formula	space group	case	method	remark	result
α-cristobalite SiO2(101) with 4.9 Cl per nm²	-	reaction Cl* + BuSH → SBu* + HCl (BuSH = butanethiol), 1.63 nm² cell, gas at 10 Pa	transition-state theory on ωB97M-V//r2SCAN+rVV10	not checked against measurements	Arrhenius activation energy for product desorption into the gas phase at 250 °C 0.20 eV; log10[k<sub>des</sub>(product) (s⁻¹)] at 250 °C 13.0
fluorinated monoclinic ZrO2(-111), with 18.0 F per nm²	-	reaction Zr(acac)* + 3 F* → Zr vacancy + ZrF3(acac)(g) at a top Zr atom (originally bonded to already come out onto the surface, 6.4 Å from its site, and has 6 F), in a rebuilt form of the surface, 1.33 nm² cell	r2SCAN+rVV10	not checked against measurements; includes a rearrangement of the surface; the surface has many rebuilt forms, and lower ones may exist; the surface is metastable, as it has a lower form	E<sub>des</sub> of the etch product 3.19 eV
otherwise H-covered Si(110)	-	reaction SiCl4(g) → SiCl3* + Cl* (dissociative adsorption) at two top atoms that surface each other across a trough (bare Si and bare Si), 1.25 nm² cell	r2SCAN+rVV10	-	Si–Si distance for the bond formed in the reaction, in the product 2.39 Å; product-state bond length of the newly formed Cl–Si bond 2.08 Å
amorphous ternary oxide containing indium and gallium in a mole ratio of 1 to 5	-	O atom (bonded to 1 In and 2 Ga; 3.74 Å from the defect) at interstitial H (charge +1; as a hydroxyl; nearest metals Ga at 2.5 Å, Ga at 2.5 Å, Ga at 2.7 Å, Ga at 2.8 Å and Ga at 3.1 Å)	r2SCAN meta-GGA	such values missed their lab check; a learned potential made the glass	¹⁷O C_Q -4.70 MHz; asymmetry η<sub>Q</sub> of the quadrupole coupling tensor 0.74
isolated neutral La–Hf diatomic system	-	lowest electronic state found, relative to the separate atoms	scalar-relativistic MP2	not checked against measurements; lacks spin-orbit coupling, which matters here; far from CCSD(T), as second order isn't enough	potential energy of interaction with the atoms 1.8 Å apart 6.983 eV
bare RuAl(110)	-	Hf atom (bonded to 3 N and C, and to Ru and Al of the surface) of intact adsorbed HfCp(NMe2)3, coverage 1.00 per nm²	PBEsol ΔSCF on r2SCAN+rVV10 geometries	its lab check passed, but had no case like this; partly dissociated, with a bond stretched by over 18%; its calibration, in a metal, may not carry over; at best metastable, as a reacted form is lower; less sure for a transition metal in a compound	Hf 4f7/2 core-electron binding energy (CEBE) from E<sub>F</sub> on a scale anchored to one measured line 14.72 eV
free-standing HfO<sub>2</sub> slab (parent phase: monoclinic P21/c, orientation: (010), cation layers: 6)	-	1×2 cell, bare	r2SCAN+rVV10	the same calculation in HSE06 missed its lab check; the k-mesh can miss a band edge	ionisation energy from the bulk band edge (mean of both faces) 8.27 eV
SiMe3(NEt2) adsorbed on amorphous Al2O3 with 7.2 OH per nm²	-	coverage 0.90 per nm², intact	rev-vdW-DF2//r2SCAN+rVV10	not checked against measurements; one small patch, and a learned potential made the glass; the surface is metastable, as it has a lower form	E<sub>slab</sub>+ads − E<sub>slab</sub> − E<sub>ads</sub>,free -1.00 eV
gaseous NbF2	-	name: niobium difluoride	ωB97M-V//ωB97X-D3(BJ)	-	Nb(5s) character of the hole left by vertical ionisation 56 %; Nb(4d) character of the hole left by vertical ionisation 35 %; contribution from outside the free atoms' occupied shells to the orbital emptied by vertical ionisation 5 %; rms radius of the orbital vacated by ionization without geometry relaxation 1.7 Å
anatase TiO2	-	(100) film at 0% biaxial strain, space group I41/amd, the ideal anatase cell's axes, single domain at 0 K and fixed strain	DFT (PBEsol)	the same calculation in r2SCAN+rVV10 missed its lab check	mean static relative permittivity 51.9; static k value in the film thickness direction 63.1; a-axis static dielectric constant 63.1; b-axis static dielectric constant 63.1; static k value in the c direction 29.6
initially bare Ir(111), after adsorbing 1.3 Cl per nm²	-	reaction Cl(g) → Cl(surface), 0.76 nm² cell	RPBE//r2SCAN+rVV10	r2SCAN+rVV10 missed its lab check	coverage-averaged reaction energy, 0 → this coverage -2.54 eV
subsurface C interstitial at the Si-terminated NbSi<sub>2</sub>(10-12) surface	-	1.0 C atoms/nm², most stable site up to 2.15 Å deep	r2SCAN+rVV10 on rescaled rev-vdW-DF2 geometries	the same calculation in rev-vdW-DF2 missed its lab check on pure metals; a host atom moved far off its site	energy change on absorbing C from CH<sub>4</sub>(g) and releasing 2 H<sub>2</sub>(g) (negative if energetically favourable) 2.57 eV; energy relative to the adsorbed state C* 0.60 eV
Cu	Fm-3m	unsupported (111) film with a thickness of 3.1 nm, made, 15 atomic layers, 300 K, current along [10-1]	RPBE on rescaled r2SCAN geometries	not checked against measurements	width-normalized ballistic conductance 45.5 G₀/nm; area-normalized ballistic conductance 1.11 ×10¹⁵ S/m²; ballistic conductance per unit area relative to bulk 0.991; (σ/τ)/(σ/τ)_bulk at equal constant τ 0.938
non-crystalline In–Ga–Zn oxide with [In]:[Ga]:[Zn] = 4:2:3	-	O atom (bonded to 1 In, 1 Ga and 1 Zn; 2.06 Å from the defect) at interstitial H (charge +1; as a hydroxyl; nearest metals Zn at 2.3 Å, Zn at 2.4 Å, Zn at 2.4 Å, In at 2.5 Å and Ga at 3.0 Å)	r2SCAN meta-GGA	such values missed their lab check; a learned potential made the glass	¹⁷O C_Q 4.58 MHz; asymmetry η<sub>Q</sub> of the quadrupole coupling tensor 0.70
6-atom Ti cluster on the unpassivated (001) surface of β-Mo<sub>2</sub>N-type tetragonal W<sub>2</sub>N	-	unreacted with the surface	RPBE	the same calculation in r2SCAN+rVV10 missed its lab check; a larger cell may hold a lower, longer shape; rests on an intact structure that is metastable against reacting with the surface; the surface is metastable, as it has a lower form	energy of the heaped or upright form less the flat-lying form 1.17 eV
reaction MnCl(CO)3(g) + e⁻ → Mn(CO)3⁺(g) + Cl(g) + 2e⁻	-	-	ωB97M-V//ωB97X-D3(BJ)	not checked against measurements	thermodynamic threshold energy at 0 K 10.44 eV